With HSE06, we obtain for Tc substituting for Hf in baddeleyite-type HfO<sub>2</sub> (charge -2, spin 1/2, about C1 symmetry, nucleus: O with 3 Hf at 2.10 to 2.19 Å and 1 Tc at 2.33 Å, 2.33 Å from the atom with the most spin) a p-projected spin magnetization within the atom's PAW sphere of 0.002 electrons.

With HSE06, we obtain for the (N_O–Na_Mg) defect complex in cubic MgO [Fm3̄m, cubic] (charge 0, spin 1, about C2v symmetry, nucleus: N with 5 Mg at 2.19 to 2.22 Å and 1 Na at 2.24 Å, part of the defect and with the most spin) a p-projected spin magnetization within the atom's PAW sphere of 1.053 electrons.

Calculations on a Se_O center in bixbyite In₂O₃ (charge +1, spin 1/2, about C1 symmetry, nucleus: O with 4 In at 2.22 to 2.49 Å and 1 Se at 2.36 Å, 2.36 Å from the atom with the most spin) with HSE06 (remark: this charge is never the stable one) yield a p-projected spin magnetization within the atom's PAW sphere of 0.311 electrons.

Calculations on a Ni_B center in zinc-blende BN (charge +1, spin 1, about Cs symmetry, nucleus: N with 3 B at 1.55 to 1.56 Å and 1 Ni at 1.77 Å, 1.77 Å from the atom with the most spin) with HSE06 yield a p-projected spin magnetization within the atom's PAW sphere of -0.076 electrons.